First-principles data

compound & space group & case & theory & remark & result \\
\hline
rock-salt MgO & - & substitutional N on the O site next to a vacant O site, charge +1, atom: Mg with 4 O at 1.98 to 2.13 Å and 1 N at 2.03 Å, 2.0 Å from the defect & r2SCAN ΔSCF & such values missed their lab check, which had only other elements; the frozen core may make Mg's shifts 10 to 20% too large & Mg 2p binding energy shift with respect to the pristine bulk -0.06 eV; Mg 2p BE shift due to initial-state effects, relative to the perfect lattice 0.11 eV; final-state term of the Mg 2p CLS (referenced to the defect-free bulk) -0.17 eV \\
ZnGaInO4 & P2/m, #10 & substitutional Mg on the Zn site next to substitutional Sn on the Ga site, Ga and Zn ordered in rows, charge +1, atom: Mg with 5 O at 1.94 to 2.22 Å, part of the defect & r2SCAN ΔSCF & such values missed their lab check, which had only other elements; the frozen core may make Mg's shifts 10 to 20% too large & Mg 2p core-level shift with respect to Mg_Zn in the 0 charge state 0.32 eV; Mg 2p initial-state CLS vs. Mg_Zn (q = 0) 0.33 eV; final-state contribution to the Mg 2p core-level shift relative to Mg on the Zn site in charge state 0 -0.01 eV \\
monoclinic HfO2 & P21/c & F on O's site next to Mg on Hf's site, charge -1, on the O site with 3 Hf at 2.04 to 2.14 Å, atom: Mg with 6 O at 2.01 to 2.48 Å and 1 F at 2.19 Å, part of the defect & r2SCAN ΔSCF & such values missed their lab check, which had only other elements; the frozen core may make Mg's shifts 10 to 20% too large & Mg 2p core-level shift with respect to Mg_Hf in the -2 charge state 0.49 eV; Mg 2p initial-state CLS vs. Mg_Hf (q = -2) 0.44 eV; final-state contribution to the Mg 2p core-level shift relative to Mg on the Hf site in charge state -2 0.05 eV \\